Simulation summary

| compound | space group | case | method | remark | result |
|---|---|---|---|---|---|
| silicon vacancy on the Ru/Si-terminated (211) face of RuSi in the CsCl structure | - | without surface reconstruction | r²SCAN + transition-state theory with r²SCAN vibrations | this method missed its lab check on pure metals' adatoms; this ideal face wouldn't be stable in equilibrium | lg D_defect (D in cm²/s, 300 °C, ⊥ [01-1]) -19.9; log10 of the surface diffusion coefficient for mass transport times layer thickness, δD_s in cm³/s, at 100 °C across [01-1] for the stoichiometric crystal -65.7; log10 of the surface diffusion coefficient for mass transport times layer thickness, δD_s in cm³/s, at 300 °C across [01-1] for the stoichiometric crystal -46.0; log10 of the surface diffusion coefficient for mass transport times layer thickness, δD_s in cm³/s, at 400 °C across [01-1] for the stoichiometric crystal -40.6 |
| Mo vacancy on Al/Mo-terminated A15 Mo3Al(100) | - | ideal surface with the energetically preferred termination | RPBE + transition-state theory with r²SCAN vibrations | the same calculation in r2SCAN missed its lab check on pure metals' adatoms; a lower path may exist; this ideal face wouldn't be stable in equilibrium | log₁₀ D_defect (cm²/s, 300 °C, slower of two orthogonal surface axes) -24.8; decadic logarithm of δD in cm³ s⁻¹ for mass transport by surface diffusion at 100 °C along the slower of two mutually perpendicular surface axes, with the crystal at stoichiometry -58.1; decadic logarithm of δD in cm³ s⁻¹ for mass transport by surface diffusion at 300 °C along the slower of two mutually perpendicular surface axes, with the crystal at stoichiometry -40.9; decadic logarithm of δD in cm³ s⁻¹ for mass transport by surface diffusion at 400 °C along the slower of two mutually perpendicular surface axes, with the crystal at stoichiometry -36.1 |
| Si vacancy at the Lu-terminated LuSi(010) surface (CrB structure) | - | ideal surface with the energetically preferred termination | r²SCAN + transition-state theory with r²SCAN vibrations | this method missed its lab check on pure metals' adatoms; uses lower magnetic states in which it wasn't relaxed; this ideal face wouldn't be stable in equilibrium | lg D_defect (D in cm²/s, 300 °C, ⊥ [001]) -27.2; log10 of the surface diffusion coefficient for mass transport times layer thickness, δD_s in cm³/s, at 100 °C across [001] for the stoichiometric crystal -69.6; log10 of the surface diffusion coefficient for mass transport times layer thickness, δD_s in cm³/s, at 300 °C across [001] for the stoichiometric crystal -48.1; log10 of the surface diffusion coefficient for mass transport times layer thickness, δD_s in cm³/s, at 400 °C across [001] for the stoichiometric crystal -42.1 |
| hexagonal Al3Y | P63/mmc | vacancy on the Al sublattice | PBEsol + transition-state theory with r²SCAN vibrations | the same calculation in r2SCAN missed its lab check on diffusion in compounds | lg D of the migrating defect in the [001] direction (c axis), D in cm² s⁻¹, 300 °C -9.1 |
| the Al vacancy on fcc Al(331) | - | ideal cut | r²SCAN + transition-state theory with r²SCAN vibrations | this method missed its lab check on pure metals' adatoms | lg D_defect (D in cm²/s, 300 °C, ⊥ [-110]) -12.0; log10[δs Ds (cm³/s)] across [-110] at T = 100 °C -29.0; log10[δs Ds (cm³/s)] across [-110] at T = 300 °C -21.7; log10[δs Ds (cm³/s)] across [-110] at T = 400 °C -19.7 |
| silicon vacancy on the Hf/Si-terminated (101) face of Hf2Si in the CuAl2 structure | - | ideal surface with the energetically preferred termination | r²SCAN + transition-state theory with r²SCAN vibrations | this method missed its lab check on pure metals' adatoms; uses lower magnetic states in which it wasn't relaxed; this ideal face wouldn't be stable in equilibrium | log10 of the defect diffusion coefficient along [-1-11] in cm²/s at 300 °C -21.2; lg(δD) for surface mass transport parallel to [-1-11], δD in cm³/s, T = 100 °C, stoichiometric crystal -60.9; lg(δD) for surface mass transport parallel to [-1-11], δD in cm³/s, T = 300 °C, stoichiometric crystal -42.6; lg(δD) for surface mass transport parallel to [-1-11], δD in cm³/s, T = 400 °C, stoichiometric crystal -37.5 |
| cubic trinickel silicide (Ni3Si) | Pm-3m | substitutional Ni on the Si sublattice paired with a single Si vacancy | PBEsol + transition-state theory with r²SCAN vibrations | the same calculation in r2SCAN missed its lab check on diffusion in compounds; uses lower magnetic states in which it wasn't relaxed | lg D of the migrating defect, D in cm² s⁻¹, 300 °C -17.7 |
| silicon vacancy on the Sc/Si-terminated (010) face of ScSi in the CrB structure | - | ideal surface with the energetically preferred termination | PBEsol + transition-state theory with r²SCAN vibrations | the same calculation in r2SCAN missed its lab check on pure metals' adatoms; uses lower magnetic states in which it wasn't relaxed | log10 of the defect diffusion coefficient along [001] in cm²/s at 300 °C -25.1; lg(δD) for surface mass transport parallel to [001], δD in cm³/s, T = 100 °C, stoichiometric crystal -72.2; lg(δD) for surface mass transport parallel to [001], δD in cm³/s, T = 300 °C, stoichiometric crystal -49.5; lg(δD) for surface mass transport parallel to [001], δD in cm³/s, T = 400 °C, stoichiometric crystal -43.2 |
| tetragonal lanthanum disilicide (LaSi2) | I41/amd | V_La-V_Si divacancy | PBEsol + transition-state theory with r²SCAN vibrations | the same calculation in r2SCAN missed its lab check on diffusion in compounds; a lower path may exist | log10 of the basal-plane defect diffusion coefficient in cm²/s at 300 °C -19.4 |
| ZrSi2 | Cmcm | Zr on Si's site paired with one Si vacancy | RPBE + transition-state theory with r²SCAN vibrations | the same calculation in r2SCAN missed its lab check on diffusion in compounds; a lower path may exist | log₁₀ of the defect's own diffusivity parallel to a (cm²/s, not multiplied by defect concentration) at 300 °C -20.0 |
| tetragonal pentatungsten trisilicide (W5Si3) | I4/mcm | vacancy on the W sublattice | r²SCAN + transition-state theory with r²SCAN vibrations | this method missed its lab check on diffusion in compounds | lg D of the migrating defect in the [001] direction (c axis), D in cm² s⁻¹, 300 °C -26.9 |
| Al surface vacancy on Al/Li-terminated L1_2-Al3Li(111) | - | lowest-energy surface reconstruction found within the (1×1) cell | RPBE + transition-state theory with r²SCAN vibrations | the same calculation in r2SCAN missed its lab check on pure metals' adatoms; its lowest form is Al vacancy plus Li on Al's site plus Al on Li's site; a lower form of the defect may exist; this form of the face wouldn't be stable in equilibrium | log10 of the defect diffusion coefficient along [10-1] in cm²/s at 300 °C -7.3; lg(δD) for surface mass transport parallel to [10-1], δD in cm³/s, T = 100 °C, stoichiometric crystal -22.0; lg(δD) for surface mass transport parallel to [10-1], δD in cm³/s, T = 300 °C, stoichiometric crystal -18.0; lg(δD) for surface mass transport parallel to [10-1], δD in cm³/s, T = 400 °C, stoichiometric crystal -16.9 |
| orthorhombic Ru2Si | Pnma | substitutional Ru on the Si sublattice paired with a single Si vacancy | RPBE + transition-state theory with r²SCAN vibrations | the same calculation in r2SCAN missed its lab check on diffusion in compounds; its lowest form is Ru vacancy plus 2 × Ru on Si's site; a lower path may exist | lg D of the migrating defect in the [001] direction (c axis), D in cm² s⁻¹, 300 °C -30.2 |
| hexagonal Zr4Al3 | P6/mmm | native Al interstitial | r²SCAN + transition-state theory with r²SCAN vibrations | this method missed its lab check on diffusion in compounds; a lower path may exist | lg D of the migrating defect in the [001] direction (c axis), D in cm² s⁻¹, 300 °C -11.3 |
| cubic trimolybdenum silicide (Mo3Si) | Pm-3n | native Si interstitial | PBEsol + transition-state theory with an assumed prefactor | the same calculation in r2SCAN missed its lab check on diffusion in compounds; its lowest form is Si on Mo's site plus Mo interstitial; a lower path may exist; the path's top is no true saddle, so the barrier is a little low | lg D of the migrating defect, D in cm² s⁻¹, 300 °C -6.9 |
| Ni2Si | Pnma | interstitial Si | PBEsol + transition-state theory with r²SCAN vibrations | the same calculation in r2SCAN missed its lab check on diffusion in compounds; its lowest form is Si on Ni's site plus Ni interstitial | log₁₀ of the defect's own diffusivity parallel to a (cm²/s, not multiplied by defect concentration) at 300 °C -9.5 |